Simulation summary

Formula	Case	Functional	Remark	Result
a single Pt adatom on hydroxylated α-Al2O3(0001), with 15.3 bridging OH per nm²	unreacted with the surface	HSE06+D3(BJ)//r2SCAN+rVV10	the same calculation in r2SCAN+rVV10 missed its lab check	−E_ads, relative to the free atom (positive for stable adsorption) 1.79 eV
RuO₂ on the (0001) surface of ruthenium precovered with 15.7 silicon atoms per nm²	supercell area of 1.02 nm²	rev-vdW-DF2	the layer is metastable	nearest-neighbour Ru_ads–Si_surf distance 2.24 Å; nearest-neighbour O_ads–Si_surf distance 1.62 Å; max. Ru-O bond length (adsorbate) 2.12 Å
gaseous BH(NEt2)	name: (diethylamido)hydridoboron	binary-encounter-Bethe (BEB) theory on Hartree-Fock orbitals with an ωB97M-V threshold	not checked against measurements	peak total electron-impact ionisation cross-section 14.9 Å²; electron energy at the peak of the ionisation cross section 74 eV
dissociative electron capture by Ga(GeH₃)Cl₂ in the gas phase giving GaCl₂ + GeH₃⁻	-	r2SCAN-D4//ωB97X-D3(BJ)	not checked against measurements	thermodynamic threshold (T = 0 K) 1.13 eV
amorphous In-Zn oxide (In:Zn = 1:1)	In atom (bonded to 4 O; to 5 O without the defect; 2.71 Å from the defect) at an O vacancy (charge +2; the missing O was bonded to 4 In; nearest metals In at 1.8 Å, In at 2.3 Å, In at 2.7 Å, In at 2.7 Å and In at 3.4 Å)	DFT (r2SCAN)	not checked against measurements; a learned potential made the glass; the structure isn't a minimum in HSE06; includes a lasting rearrangement of the glass; without the cell's charged background, about 0.2 eV higher per unit of positive charge; with the core hole its sign may differ	initial-state In 1s core-level binding energy shift relative to the In average in the defect-free film 0.34 eV; change in the atom's initial-state In 1s binding energy on introducing the defect -0.17 eV
InGaZnO₄ (amorphous)	O atom (bonded to 1 In, 1 Ga and 2 Zn; 2.97 Å from the defect) at an O vacancy holding one H (charge +1; as H on metal; the missing O was bonded to 1 Ga and 2 Zn; nearest metals Ga at 1.7 Å, Zn at 2.2 Å, Zn at 2.3 Å, Ga at 3.2 Å and Ga at 3.4 Å)	LAK on r2SCAN geometries	such values missed their lab check; a learned potential made the glass	¹⁷O C_Q -2.72 MHz
Ga₂O₃ (amorphous)	Ga atom (neighbours O at 1.83, 1.87, 1.87 and 1.88 Å; nearest metal Ga at 2.97 Å; 4.08 Å from the defect) at an O vacancy holding one H (charge 0; as H on metal; the missing O was bonded to 3 Ga; nearest metals Ga at 2.2 Å, Ga at 2.4 Å, Ga at 2.6 Å, Ga at 3.1 Å and Ga at 3.3 Å)	LAK on r2SCAN geometries	not checked against measurements; a learned potential made the glass; the isotropic part lacks core polarization; this form is never the stable one in HSE06	isotropic average Tr(A)/3 of the ⁶⁹Ga hyperfine tensor 35.7 MHz; ⁶⁹Ga principal HFCC (smallest in magnitude) 33.1 MHz; principal ⁶⁹Ga hyperfine coupling constant of intermediate magnitude 33.4 MHz; ⁶⁹Ga hyperfine coupling A_zz (largest-magnitude principal value) 40.7 MHz
chain-C6 adsorbed on Si-terminated tetragonal MoSi2(112)	chain-C6: a chain of bare carbon atoms	rev-vdW-DF2	-	adsorbate net charge from Bader charge analysis -5.86 e; adsorbate-induced work function change, one adsorbate per 1.24 nm² -0.01 eV; harmonic ν_max of the adsorbate 1298 1/cm
rutile-type TiO₂	(100)-oriented film, in-plane lattice fixed to that of MoO₂, space group C2, axes as in undistorted rutile	r2SCAN+rVV10	not checked against measurements	unit-cell dimension a 4.551 Å; cell parameter along the b axis 4.848 Å; unit-cell dimension c 2.781 Å; formula-unit volume 30.67 Å³
clean NiSi(010) (Pnma setting, b the shortest axis)	reaction Ru(tmm)(CO)3 → Ru(tmm)(CO)2* + CO* (with further changes of bonds; Ru(tmm)(CO)3 = tricarbonyl(trimethylenemethane)ruthenium), surface cell area 1.13 nm², p = 10 Pa	transition-state theory on optB88-vdW//r2SCAN+rVV10	r2SCAN+rVV10 missed its lab check on sticking probabilities; a lower, reacted state exists; other bonds change too; the slab has a lower form	log10 of the rate constant of the reverse reaction in s⁻¹ at 250 °C 7.0
the aqueous cleavage of the Ge-H bond of Ge(SiH3)F2-H (a cluster model of SiGe) by HF2⁻	3 further explicit waters, etchant at 1 mol/L, associative path	ωB97M-V/SMD//B3LYP-D4	this method missed its lab check	electronic energy of the entrance-channel complex relative to the separated-reactant asymptote -41.5 kJ/mol; ΔE_el (separated reactants → INT1 adduct) -53.5 kJ/mol; electronic energy of the second transition state relative to the separated reactants (Ge-F forms and 2 H transfers) -4.2 kJ/mol; electronic energy of the second intermediate (adduct) relative to the isolated reactants -6.4 kJ/mol; electronic energy of the third transition state relative to the separated reactants (Ge-H breaks and H transfer) 43.9 kJ/mol; relative electronic energy of the product complex (separated reactants set to zero) -68.7 kJ/mol
monoclinic HfO₂, space group P21/c, doped with lutetium (12.5% of cation sites) and containing 3.12% compensating oxygen vacancies	zero external stress, random alloy modelled by one Hf₂₈Lu₄O₆₂ SQS	r2SCAN+rVV10	-	crystallographic density 9.959 g/cm3; effective infrared-active mode frequency 343 1/cm